Computed values

compound	space group	system	theory	remark	result
perovskite-type KTaO3	-	(110) film at -2% biaxial strain, space group Cmmm, pseudocubic axes a ≤ b, single domain at 0 K and fixed strain	DFT-LDA	the same calculation in r2SCAN+rVV10 missed its lab check; functionals disagree on whether it's polar; the soft mode is very sensitive to the pseudopotentials	large-signal εr (E ⊥ film plane, ±1 MV/cm) 204; field-induced polarization perpendicular to the film at 1 MV/cm 18.00 μC/cm²; electrostatic energy density stored at 1 MV/cm along the film normal 5.57 J/cm³
a free-standing (001) film of 6 cation layers cut from antipolar orthorhombic (Pbca) Hf0.5Zr0.5O2	-	indexed on a 10.0 × 5.2 × 5.1 Å cell, Hf and Zr in alternate planes, with 2 × (O replaced by 2 F) on each face per 53 Å² cell	one-shot HSE06 on r2SCAN+rVV10 orbitals and geometries	not checked against measurements; the k-mesh can miss a band edge	χ (bulk CBM, two-surface average) 3.46 eV
Si–Ge oxidation reaction between HO2⁻ and the SiH2(GeH3)–GeH3 molecular cluster model of SiGe in aqueous solution	-	multistep oxidation in 1 M etchant with 6 extra explicit solvent waters	PBE0-D3(BJ)/SMD//B3LYP-D4	this method missed its lab check	ΔG of the reactant complex vs. separated reactants (25 °C) 24.3 kJ/mol; ΔG‡(TS1) vs. separated reactants (Si–O formation, 25 °C) 47.9 kJ/mol; ΔG(INT) vs. separated reactants (adduct, 25 °C) 29.6 kJ/mol; ΔG‡ of TS2 measured from the separated reactants at 25 °C (Ge–O formation with Si–Ge and O–O scission and H transfer) 52.7 kJ/mol; product-complex free energy at 25 °C, referenced to the free reactants -395.0 kJ/mol
interstitial hydrogen in amorphous indium hafnium oxide (In:Hf = 5:1)	-	sample-averaged value	DD-PBE0	a learned potential made the glass; not checked against measurements	position of the (+1/-1) defect level below the bottom of the conduction band (energetically most favourable site for each charge, hydride centres only at -1) -0.68 eV
hydrogen impurity at the CSL Σ5 (210)[001] symmetric tilt boundary in fcc gold	-	solute coverage of one atom per 0.76 nm²	DFT (PBEsol)	the same calculation in r2SCAN missed its lab check	solute binding energy at the most stable site relative to an interstitial site in bulk Au, negative if bound -0.38 eV
the gas-phase reaction CoCp2 + Si(OH)3(Si(OH)3) → Co(Si(OH)3)Cp + Si(OH)3(cyclo[CHCHCHCHCH])	-	second reactant: a molecular model of an oxygen vacancy, which is an Si-Si bond; surface modeled: silica	ωB97M-V//ωB97X-D3(BJ)	not checked against measurements; a ground state's spin is unsure	ΔHr(T = 298 K) 102.0 kJ/mol; Gibbs free energy of reaction at 100 °C and 1 bar 84.2 kJ/mol; Gibbs free energy of reaction at 200 °C and 1 bar 79.7 kJ/mol; Gibbs free energy of reaction at 300 °C and 1 bar 75.2 kJ/mol; Gibbs free energy of reaction at 400 °C and 1 bar 70.8 kJ/mol
near-interface Si dangling bond (back-bonds: 2 Si, 1 O) + H, Hf0.5Zr0.5O2/SiO2/Si(001)	-	d = 0.6 Å into Si, interface 1: upper Si(001)/SiO2	DFT (r2SCAN)	one site in one model; a lower structure may be missing; the same calculation in HSE06 missed its lab check	dissociation energy for release of a free H atom, defect charge q = 0 in both initial and final states 3.55 eV; energy required to remove H as a free atom with EF at the top of the Si valence band 3.43 eV; hydrogen binding energy referenced to the free atom for a Fermi level in the middle of the silicon band gap (positive when bound) 3.55 eV; dissociation energy to release a free H atom with the Fermi level at the CBM of Si (positive if bound) 3.55 eV
zircon (ZrSiO4)	-	V_{O} center, charge +1, spin 1/2, about Cs symmetry, nucleus: Zr with 7 O at 2.08 to 2.23 Å, 3.13 Å from the atom with the most spin	PBEsol on HSE06 geometries	this charge is never the stable one; the isotropic part lacks core polarization	Zr-91 spin-dipolar hyperfine constant A_dip (A∥ = A_iso + 2A_dip) -3.02 MHz
amorphous In-Zn oxide (In:Zn = 1:3)	-	O atom (bonded to 1 In and 3 Zn; 2.59 Å from the defect) at two interstitial H from a split H2 (charge 0; as one H on metal and a hydroxyl; the metals nearest to either H are Zn at 1.6 Å, Zn at 1.7 Å, Zn at 2.5 Å, Zn at 2.5 Å and In at 2.7 Å)	DFT (r2SCAN)	such values missed their lab check; a learned potential made the glass; includes a lasting rearrangement of the glass	¹⁷O C_Q 2.32 MHz; η (EFG) 0.85
Zn on W's site in amorphous W36Si14N50	-	mean over sites	PBEsol on r2SCAN geometries	not checked against measurements; a learned potential made the glass; the glass settled further at some sites	E_sub with μ_Zn and μ_W set to the bulk elements 0.24 eV
reaction 1/2 [ScI3]2(g) + 4 SiCl4(g) + 7/2 H2(g) → ScSi(s) + 3 SiCl3I(g) + 7 HCl(g)	-	-	ωB97M(2) with measured sublimation enthalpies and rev-vdW-DF2's formation energy of the solid	the same calculation in ωB97M-V missed its lab check	enthalpy change of the reaction at 298 K 6.68 eV
In replacing Hf near the interface of an amorphous HfO2 layer on amorphous InGaZnO4	-	1.5 Å deep into the amorphous HfO2 from interface 1, 6-fold coordinated by O, Fermi level at a-InGaZnO4 VBM, tetragonal In and hcp Hf as references	DFT (r2SCAN)	one site in one model; includes a wider rearrangement of the stack; not converged with the cell's size; not checked against measurements	E_f (q = +1) 6.50 eV
NbAl3	I4/mmm	vacancy-mediated Ga diffusion, occupying the Al lattice site, associated with a missing Al atom	PBEsol on r2SCAN geometries	not checked against measurements; activation energies built on it missed their lab check	migration energy in the (001) plane 0.95 eV; upper bound on the migration barrier for three-dimensional diffusion 1.18 eV; highest transition-state energy among the impurity hops, referenced to the ground-state impurity–vacancy complex 0.82 eV
zinc-blende Si0.5Ge0.5	-	P_{Ge}–Ga_{Si}, an ordered alloy, charge 0, C3v symmetry, local vibrational mode: the highest of 4, 2-fold degenerate	DFT (r2SCAN)	-	harmonic frequency ω 428 cm-1; harmonic vibrational frequency (64-site supercell, single k-point) 432 cm-1
clean Co(0001) single-crystal surface	-	ordered monolayer of the thiol C11H22S (R-SH → RS* + ½ H2, R = undec-10-enyl), 4.76 × 10¹⁴ molecules/cm², 1 per cell	optB88-vdW on rev-vdW-DF2 geometries	not checked against measurements; noisy by about 0.05 eV	bare-substrate work function 5.24 eV
V,N-codoped polar orthorhombic ZrO2 (Pca2₁) with V on 3.12% of cation sites and N on 1.56% of anion sites	-	stress-free, one Zr31VO63N SQS, homogeneous ferroelectric reversal along the tetragonal-mediated path	HSE06 on r2SCAN+rVV10 geometries	not checked against measurements	ferroelectric switching barrier 39.5 meV per formula unit